DFT results

Ba$_2$YInTe$_5$ (#36) by strained cells' stresses (r²SCAN) → AMSET input longitudinal modulus 52 GPa
Ti$_2$AlB$_2$ (#187) by r²SCAN → ΔH$_f$ -0.83 eV atom⁻¹
pseudobrookite-type aluminium titanate by r²SCAN+U → volume 10.2 Å³ per atom
wurtzite cadmium(II) sulfide, temperature: 300 by PBEsol → PBEsol phonon thermal conductivity in the c direction at 300 K from the Boltzmann transport equation 13.43 W/mK; vs lab value: thermal conductivity 20 W/(m K) (along c, 300 K)
SrNb$_2$O$_4$ (#57) by HSE06 → calculated band gap 1.93 eV
K$_2$Cu$_2$ThS$_4$ (#12) by r²SCAN → volume 23.2 Å³ per atom
α-cesium perrhenate by r²SCAN → volume 21.5 Å³ per atom
hafnium mononitride (HfN) (#187) by r²SCAN → calculated band gap 0.00 eV; vs lab value: HfN (Fm-3m): band gap 0 eV (a metal, no gap)
HgZn$_2$Se$_3$ (#44), temperature: 300, bands: hse06, carriers: holes, doping: 19 by strained cells' levels (r²SCAN, without spin-orbit coupling) → DP constant for holes 2.3 eV
Er$_4$Pd$_7$Ga$_6$ (#229) by r²SCAN (remark: 4f moments left out) → net spin moment 0.00 μB/atom
strontium nitride chloride (Sr$_2$NCl) (#166) by the Bethe-Salpeter equation for an X-ray absorption spectrum (on r²SCAN's bands) → X-ray absorption cross section at the first maximum of the nitrogen K edge from the Bethe–Salpeter equation 2.99 Mb
Mn2Ge (P63/mmc) by r²SCAN+DMFT at 600 K with a fixed double counting → visible light transmittance of a 10 nm metal film (DMFT) 25 %, PM-phase bandgap E$_g$ in the DMFT calculation of optical spectra 0.0 eV, optical spectral weight ratio SW_DMFT/SW_band (0.5 eV cutoff) 47 %, α$_{DMFT}$(λ = 5000 nm) 22.2 per μm, R(5000 nm) from DMFT 80 %, share of incident solar energy absorbed by a flat surface in DMFT 44.9 %
germanium(II) oxide (GeO) (#19) by AMSET without the carriers' screening of phonons (r²SCAN's bands fitted to HSE06's, with spin-orbit coupling) → p-type carrier mobility at 600 K computed with AMSET 9 cm²/Vs, maximum p-type power factor at 600 K from AMSET 4.8 μW/(cm K²), p-type Seebeck coefficient S (10¹⁹ cm⁻³, 600 K, AMSET) 372 μV/K, peak p-type ZT at 600 K with an assumed lattice thermal conductivity 0.23, hole mobility μ$_h$ at 600 K along the second-highest-mobility axis (AMSET) 9 cm²/Vs, hole POP scattering rate at 600 K (undoped crystal) 165.7 per ps
V3Cr3Si2 (R32) by r²SCAN → ΔH$_f$ -0.39 eV atom⁻¹
Ag2AlBSe4 (I-4), temperature: 300, mass of: B, mass: 114.8 by Boltzmann equation in r²SCAN+rVV10, with B's mass set to 114.8 → share of κ$_{lat}$ due to interband phonon tunnelling at 300 K (r2SCAN, Boltzmann equation, mass substitution on one element) 22.00 %, 4-phonon to total scattering rate ratio τ$_{4ph}$⁻¹/τ$_{tot}$⁻¹ for heat-carrying modes with one element's mass rescaled (phonon BTE, r2SCAN, 300 K) 22.0 %, phonon mean free path at 50% cumulative lattice thermal conductivity at 300 K (BTE, r2SCAN, one element's mass changed) 3.8 nm, r2SCAN phonon thermal conductivity in the a direction at 300 K from Boltzmann transport theory with one element's mass artificially altered 0.76 W/mK, b-axis lattice thermal conductivity at 300 K (BTE, r2SCAN) with the atomic mass of one element changed 0.76 W/mK, c-axis lattice thermal conductivity at 300 K from the Boltzmann transport equation in r2SCAN with the atomic mass of one element altered 0.53 W/mK
potassium metatitanate (K$_2$TiO$_3$) (#63) by HSE06 → volume 16.0 Å³ per atom